DFT results

a-Ga2O3, O atom (bonded to 3 Ga at 1.83 to 2.11 Å), quenched structure 2, no defects
functional: LAK on r2SCAN geometries
remark: such values missed their lab check; a learned potential made the glass
nuclear quadrupole coupling constant C_Q of ¹⁷O: -3.75 MHz

hydroxylated monoclinic-phase ZrO2 (-111), bridging OH site density 4.5 per nm², reaction O-H* + O-Zr(NEtMe)3* → (O)2Zr(NEtMe)2* + HNEtMe (later ligand exchange; following O-H* + Zr(NEtMe)4 → O-Zr(NEtMe)3* + HNEtMe; the grafted Zr is bonded to two O of the surface), A = 1.33 nm² per surface cell
functional: r2SCAN+rVV10
remark: other bonds change too
ZPE correction to the reaction energy, with separated products as the final state: 0.00 eV

reaction Rh(CH3CH(CH2)CH3)F3* → Rh(CH3CH(CH2)CH3)F2* + F* on Al/Rh-terminated RhAl(110)
functional: harmonic transition-state theory on r2SCAN+rVV10//rev-vdW-DF2
remark: the same calculation in rev-vdW-DF2 missed its lab check on barriers
log10 of the forward rate constant in s⁻¹ at 200 °C: 8.8
log10 of the forward rate constant in s⁻¹ at 300 °C: 9.7
log10 of the forward rate constant in s⁻¹ at 400 °C: 10.2
log10(k_rev/s⁻¹) at 300 °C, per site at unit coverages: 8.3

α-Al2O3 in R-3c, no. 167, Y_Al, net spin moment: 1 μB for charge +1, 0 μB for charge 0
functional: HISS
remark: such values missed their lab check
photon energy of vertical emission on electron capture at charge +1, if radiative: 6.66 eV
vertical photoionization energy for hole emission from charge state +1: 2.78 eV

clean ruthenium (0001) surface, reaction Ru(tmm)(CO)3 → C7H5O3Ru* + H* (by C-H scission; Ru(tmm)(CO)3 = tricarbonyl(trimethylenemethane)ruthenium) at a full inhibitor layer of 3-hexyne (bound by hexyne → C6H9* + ½ H2; 3.2 per nm²), surface cell area 1.57 nm², p = 10 Pa
functional: transition-state theory on rev-vdW-DF2//r2SCAN+rVV10
remark: not checked against measurements; the inhibitors move aside, over an unknown barrier; with estimated vibrations
Arrhenius activation energy of the reaction from the adsorbed state at 250 °C: 1.91 eV
log10 of the rate constant from the adsorbed state in s⁻¹ at 250 °C: -6.0
log10 kr (reverse reaction, kr in s⁻¹) at 250 °C: 4.6
log10 of the reaction probability per surface collision at 250 °C: -21.3

the gas-phase abstraction Ru(C2H5)Cp(CO)2 + H → Ru(CH3CH)Cp(CO)2 + H2
functional: PBE0-D3(BJ)//ωB97X-D3(BJ)
remark: the same calculation in ωB97M-V missed its lab check on transition metals' reaction enthalpies
298 K reaction enthalpy: -27.0 kJ/mol

InGaZnO4 (amorphous, quench rate = 270 K/ps), In atom (bonded to 6 O; 3.22 Å from the defect) at interstitial H (charge -1; as a hydroxyl; nearest metals Ga at 2.4 Å, In at 2.6 Å, In at 2.6 Å, Zn at 3.0 Å and Ga at 3.2 Å)
functional: r2SCAN
remark: not checked against measurements; a learned potential made the glass; it may ionize in a larger cell; metals trap two of the electrons, and in HSE06 such forms are almost never as stable as charge +1; includes a lasting rearrangement of the glass; without the cell's charged background, about 0.2 eV higher per unit of positive charge; with the core hole its sign may differ
In 1s XPS binding energy shift (initial-state approximation) referenced to the mean of all In sites in the defect-free film: -0.18 eV
initial-state In 1s core-level shift (CLS) from the same atom's binding energy in the pristine structure: 0.08 eV

α-quartz SiO2 in P3_221, no. 154, P_Si–C_Si complex, q = 0, S = 1/2, approximately C1 symmetry
functional: HSE06
remark: this charge is never the stable one
summed spin population Σρ(C): 0.66 electrons
summed spin population Σρ(O): 0.31 electrons
summed spin population Σρ(P): 0.00 electrons
summed spin population Σρ(Si): 0.03 electrons

gaseous Ni(OH)2, name: dihydroxonickel
functional: ωB97X-D3(BJ)
E_ZPE: 0.694 eV
smallest harmonic wavenumber: 126 cm^-1
maximum harmonic wavenumber ν̃_max: 3951 cm^-1

oxygen vacancy in amorphous In–Ga–Zn–O (In:Ga:Zn = 5:1:6), 162-atom supercell, sample 2, EF at the CBM, referenced to ½O2
functional: r2SCAN
remark: a learned potential made the glass; not checked against measurements; corrected for the glass's own relaxation
min. E_f over sites (charge state +2): 1.35 eV

gaseous Hf(NH2)(NMe2)2, name: amidobis(dimethylamido)hafnium
functional: binary-encounter-Bethe (BEB) theory on Hartree-Fock orbitals with an ωB97M-V threshold
remark: not checked against measurements; Hartree-Fock's electronic state may differ from DFT's
electron-impact total ionization cross section (TICS) at 50 eV: 21.9 Å²
electron-impact total ionization cross section (TICS) at 70 eV: 23.1 Å²
electron-impact total ionization cross section (TICS) at 100 eV: 22.4 Å²
electron-impact total ionization cross section (TICS) at 200 eV: 17.8 Å²
electron-impact total ionization cross section (TICS) at 500 eV: 10.4 Å²
electron-impact total ionization cross section (TICS) at 1000 eV: 6.31 Å²

wurtzite ZnO in P6_3mc, no. 186, Pd_Zn
functional: r2SCAN with HSE06 band edges
remark: such peaks were too low in GaN
luminescence band maximum for radiative capture of a hole by the defect with charge 0: 0.77 eV

baddeleyite-type HfO2, Ti_Hf–N_O complex, lowest-energy structure taken separately for each charge
functional: DD-r2SCAN
remark: not checked against measurements
minimum principal component of the elastic dipole tensor, charge state +3, Fermi level at the valence band maximum (positive for expansion): -8.7 eV
median eigenvalue of Pij for q = +3 and EF = Ev (positive = lattice expansion): 1.9 eV
maximum eigenvalue of the elastic dipole tensor Pij for q = +3 and EF = E_VBM (positive = expansive): 6.8 eV

amorphous In-Ga-Zn-O (In:Ga:Zn = 1:1:2), Zn atom (neighbours O at 1.88, 1.88, 2.00 and 2.30 Å; H at 1.72 Å; nearest metal In at 3.16 Å; 1.72 Å from the defect) at interstitial H (charge 0; as H on metal; nearest metals Zn at 1.7 Å, In at 1.8 Å, Zn at 2.7 Å, Ga at 3.3 Å and In at 3.4 Å)
functional: HSE06 on r2SCAN geometries
remark: a learned potential made the glass; the structure isn't a minimum in HSE06; this form is never the stable one in HSE06
s-like net spin within the atom's PAW radius: -0.014 electrons
on-site p spin magnetisation within the PAW radius: -0.007 electrons
local d spin magnetization in the PAW sphere: 0.091 electrons

unsupported single-layer h-BN containing one B monovacancy (V_B) with a single Se atom on it
functional: rev-vdW-DF2 on r2SCAN+rVV10 geometries
remark: r2SCAN+rVV10 missed the one such barrier measured; only between two bound sites, not for getting free; leaving the opening costs more; partly strain, at r2SCAN+rVV10's lattice constant
energy barrier from its landing spot through the sheet to the opposite side: 3.37 eV

gaseous GeH(vinyl)⁻, doublet, anion of: hydrido(vinyl)germanium
functional: ωB97X-D3(BJ)
E_ZPE: 1.269 eV
smallest harmonic wavenumber: 271 cm^-1
maximum harmonic wavenumber ν̃_max: 3169 cm^-1